Computed values

- Bi4 Ca4 Sn1 (P3m1): r2SCAN formation energy -0.81 eV per atom
- Y2PaRh2 (C2/c): r2SCAN formation energy -0.77 eV per atom
- Ni2CoTe2 (R-3m): r2SCAN formation energy -0.08 eV per atom
- Er1 Fe3 N4 (Cmc21): r2SCAN formation energy -0.54 eV per atom
- caesium borohydride (CsBH4) (F-43m): r2SCAN formation energy -0.46 eV per atom; vs observed: CsBH4 (Fm-3m): formation enthalpy = -264 kJ/mol (298 K)
- Ga3SbAs2 (Cc): r²SCAN+rVV10 formation energy -0.34 eV per atom
- Br1 O6 P2 Pm1 (P43212): r2SCAN formation energy -2.64 eV per atom
- Fe1 Rh2 Sc1 (Fm-3m): r2SCAN formation energy -0.61 eV per atom
- Ag2 Cu1 Hf1 (Cmcm): r2SCAN formation energy 0.05 eV per atom
- Be1 Cd1 O2 (Pna21): r2SCAN formation energy -2.03 eV per atom
- Fe3 Pt1 (Fm-3m): r2SCAN formation energy -0.18 eV per atom
- iron monoaluminide (FeAl) (Imma): revTPSS formation energy -0.26 eV per atom; vs observed: FeAl (Pm-3m): formation enthalpy = -51.1 kJ/mol (298 K)
- YIrB (P21/c): r2SCAN formation energy -0.81 eV per atom
- manganese cobaltite (Co2MnO4) (P4122): r²SCAN+U formation energy -1.58 eV per atom
- C5N (R-3c): r²SCAN+rVV10 formation energy 0.12 eV per atom
- C2 Ta5 Zr1 (P21/m), non-spin-polarized: r2SCAN formation energy -0.47 eV per atom
- FeSn(SeO3)2 (P21): r²SCAN+U+rVV10 formation energy -1.10 eV per atom
- Sb5 Sn3 Ti1 (Cmmm): r²SCAN+rVV10 formation energy -0.10 eV per atom
- N4 Si1 W1 Zn1 (Pm): r2SCAN formation energy -0.62 eV per atom
- Au1 In2 Zr2 (Pmm2): r2SCAN formation energy -0.50 eV per atom
- Cs2K4CdP2Te (R-3m): r2SCAN formation energy -0.67 eV per atom
- Al2 B1 Co2 Y1 (P4/mmm): r2SCAN formation energy -0.47 eV per atom
- ErMn3B2 (P6/mmm): r2SCAN formation energy -0.35 eV per atom
- Hf1 O3 Zn1 (Pc): r2SCAN formation energy -2.91 eV per atom